First-principles data

We ran DFT (r2SCAN) on CaTiGeO5 (space group No. 15) and found that its Ti NQCC (absolute value) is 46.6 MHz, its highest Ti NQR frequency is 9.82 MHz, its electric field gradient (EFG) Vzz at germanium nuclei is 2.28 ×10²¹ V/m², its EFG asymmetry (Ge) is 0.49, its Ge NQCC (absolute value) is 10.8 MHz and its highest Ge NQR frequency is 1.77 MHz.
We ran DFT (r2SCAN) on SrNiRhAl5 (space group No. 44) and found that its Ni NQCC (absolute value) is 7.12 MHz, its highest Ni NQR frequency is 3.83 MHz, its electric field gradient (EFG) Vzz at rhodium nuclei is -0.90 ×10²¹ V/m² and its EFG asymmetry (Rh) is 0.57.
We ran r2SCAN+rVV10 on C6H18AsCl2NSi2 (space group No. 2) and found that its As NQCC (absolute value) is 232 MHz and its highest As NQR frequency is 117 MHz.
We ran r2SCAN+rVV10 on C8H12N2S2Zn2 (space group Cmc21) and found that its Zn NQCC (absolute value) is 7.49 MHz, its highest Zn NQR frequency is 2.17 MHz, its electric field gradient (EFG) Vzz at sulfur nuclei is -3.36 ×10²¹ V/m², its EFG asymmetry (S) is 0.37, its S NQCC (absolute value) is 5.65 MHz and its highest S NQR frequency is 2.89 MHz.
When ZrCu9In2 (space group No. 166) is calculated with DFT (r2SCAN), the In NQCC (absolute value) is 31.3 MHz and the highest In NQR frequency is 5.22 MHz.
We ran DFT (r2SCAN) on MgMn2Au8 (space group No. 12) and found that its Mn NQCC (absolute value) is 5.64 MHz and its highest Mn NQR frequency is 1.53 MHz.
When CoNiZnAl (space group P4mm) is calculated with DFT (r2SCAN), the Ni NQCC (absolute value) is 0.437 MHz, the highest Ni NQR frequency is 0.219 MHz, the electric field gradient (EFG) Vzz at zinc nuclei is -0.13 ×10²¹ V/m², the EFG asymmetry (Zn) is 0.00, the Zn NQCC (absolute value) is 0.378 MHz and the highest Zn NQR frequency is 0.113 MHz.
When Ti6ZnSn (space group No. 200) is calculated with DFT (r2SCAN), the Zn NQCC (absolute value) is 0.696 MHz, the highest Zn NQR frequency is 0.188 MHz, the electric field gradient (EFG) Vzz at tin nuclei is -0.46 ×10²¹ V/m² and the EFG asymmetry (Sn) is 0.71.
We ran DFT (r2SCAN) on Hf10NbAlSb4 (space group I422) and found that its Al NQCC (absolute value) is 4.53 MHz, its highest Al NQR frequency is 1.36 MHz, its electric field gradient (EFG) Vzz at antimony nuclei is 14.1 ×10²¹ V/m², its EFG asymmetry (Sb) is 0.75, its Sb NQCC (absolute value) is 185 MHz and its highest Sb NQR frequency is 50.9 MHz.
When ScAlSi (space group Cmcm) is calculated with DFT (r2SCAN), the Al NQCC (absolute value) is 4.81 MHz, the highest Al NQR frequency is 1.41 MHz, the electric field gradient (EFG) Vzz at silicon nuclei is 1.33 ×10²¹ V/m² and the EFG asymmetry (Si) is 0.85.
When Rb2GdCl5 (space group No. 62) is calculated with r2SCAN+rVV10, the Gd NQCC (absolute value) is 268 MHz and the highest Gd NQR frequency is 134 MHz.
We ran r2SCAN+U on Rb3BaNi2F9 (space group No. 164) and found that its Ni NQCC (absolute value) is 0.520 MHz and its highest Ni NQR frequency is 0.260 MHz.
When CoRuO4 (space group No. 109) is calculated with r2SCAN+U, the Ru NQCC (absolute value) is 167 MHz and the highest Ru NQR frequency is 44.9 MHz.
When Li2TaNbS4 (space group No. 187) is calculated with DFT (r2SCAN), the Ta NQCC (absolute value) is 518 MHz, the highest Ta NQR frequency is 111 MHz, the electric field gradient (EFG) Vzz at niobium nuclei is -3.03 ×10²¹ V/m², the EFG asymmetry (Nb) is 0.00, the Nb NQCC (absolute value) is 23.5 MHz and the highest Nb NQR frequency is 3.91 MHz.
We ran DFT (r2SCAN) on Pd3Cu3B (space group No. 227) and found that its B NQCC (absolute value) is 0.120 MHz and its highest B NQR frequency is 0.060 MHz.
When Li2BeI4 (space group No. 121) is calculated with r2SCAN+rVV10, the Be NQCC (absolute value) is 0.015 MHz, the highest Be NQR frequency is 0.007 MHz, the electric field gradient (EFG) Vzz at iodine nuclei is 24.3 ×10²¹ V/m², the EFG asymmetry (I) is 0.55, the I NQCC (absolute value) is 404 MHz and the highest I NQR frequency is 115 MHz.
When NiAu2AlO6 (space group No. 15) is calculated with r2SCAN+U, the Al NQCC (absolute value) is 9.12 MHz and the highest Al NQR frequency is 2.52 MHz.
When EuIr2B2 (space group Fddd) is calculated with DFT (r2SCAN), the B NQCC (absolute value) is 1.22 MHz and the highest B NQR frequency is 0.700 MHz.
We ran DFT (r2SCAN) on Sr5Ca2Sn3N2 (space group Cmmm) and found that its N NQCC (absolute value) is 0.339 MHz and its highest N NQR frequency is 0.293 MHz.
We ran DFT (r2SCAN) on BaSrBiNbO6 (space group No. 16) and found that its Nb NQCC (absolute value) is 8.07 MHz and its highest Nb NQR frequency is 1.28 MHz.
We ran r2SCAN+U on NaLaCoWO6 (space group P21) and found that its La NQCC (absolute value) is 54.0 MHz, its highest La NQR frequency is 11.6 MHz, its electric field gradient (EFG) Vzz at cobalt nuclei is 9.92 ×10²¹ V/m², its EFG asymmetry (Co) is 0.12, its Co NQCC (absolute value) is 101 MHz and its highest Co NQR frequency is 21.6 MHz.
We ran DFT (r2SCAN) on CaNiAs2 (space group No. 139) and found that its Ni NQCC (absolute value) is 7.19 MHz and its highest Ni NQR frequency is 3.60 MHz.
When LiIn2NpCl6 (space group No. 12) is calculated with r2SCAN+U, the In NQCC (absolute value) is 20.6 MHz and the highest In NQR frequency is 3.40 MHz.
We ran DFT (r2SCAN) on K2MgHF3 (space group No. 71) and found that its Mg NQCC (absolute value) is 1.67 MHz, its highest Mg NQR frequency is 0.478 MHz, its electric field gradient (EFG) Vzz at hydrogen nuclei is 0.62 ×10²¹ V/m², its EFG asymmetry (H) is 0.02, its H NQCC (absolute value) is 0.043 MHz and its highest H NQR frequency is 0.032 MHz.
When Ba2CuAgAs2 (space group P-6m2) is calculated with r2SCAN+rVV10, the Cu NQCC (absolute value) is 49.8 MHz, the highest Cu NQR frequency is 24.9 MHz, the electric field gradient (EFG) Vzz at silver nuclei is 23.8 ×10²¹ V/m² and the EFG asymmetry (Ag) is 0.00.
We ran DFT (r2SCAN) on Ti2Ga2Al (space group No. 83) and found that its Ga NQCC (absolute value) is 29.8 MHz and its highest Ga NQR frequency is 16.3 MHz.
We ran DFT (r2SCAN) on BaBiSbO6 (space group P-31c) and found that its Bi NQCC (absolute value) is 122 MHz, its highest Bi NQR frequency is 20.3 MHz, its electric field gradient (EFG) Vzz at antimony nuclei is 2.45 ×10²¹ V/m², its EFG asymmetry (Sb) is 0.00, its Sb NQCC (absolute value) is 32.2 MHz and its highest Sb NQR frequency is 9.66 MHz.
When LaTiO2N (space group I212121) is calculated with DFT (r2SCAN), the Ti NQCC (absolute value) is 13.9 MHz, the highest Ti NQR frequency is 2.76 MHz, the electric field gradient (EFG) Vzz at nitrogen nuclei is -2.29 ×10²¹ V/m², the EFG asymmetry (N) is 0.12, the N NQCC (absolute value) is 1.13 MHz and the highest N NQR frequency is 0.884 MHz.
We ran r2SCAN+rVV10 on C13H14Cl2N4OZn (space group P2/c) and found that its O NQCC (absolute value) is 7.58 MHz, its highest O NQR frequency is 2.04 MHz, its electric field gradient (EFG) Vzz at chlorine nuclei is 11.5 ×10²¹ V/m², its EFG asymmetry (Cl) is 0.10, its Cl NQCC (absolute value) is 22.6 MHz and its highest Cl NQR frequency is 11.3 MHz.
We ran r2SCAN+rVV10 on Rb2KGaSb2 (space group Ibam) and found that its K NQCC (absolute value) is 3.60 MHz, its highest K NQR frequency is 2.07 MHz, its electric field gradient (EFG) Vzz at gallium nuclei is 0.56 ×10²¹ V/m², its EFG asymmetry (Ga) is 0.82, its Ga NQCC (absolute value) is 2.33 MHz and its highest Ga NQR frequency is 1.29 MHz.
We ran DFT (r2SCAN) on SrPd2Ge2 (space group I4/mmm) and found that its Ge NQCC (absolute value) is 30.3 MHz and its highest Ge NQR frequency is 5.06 MHz.
When Ba2MgAg3Bi4 (space group No. 115) is calculated with r2SCAN+rVV10, the Mg NQCC (absolute value) is 1.37 MHz and the highest Mg NQR frequency is 0.412 MHz.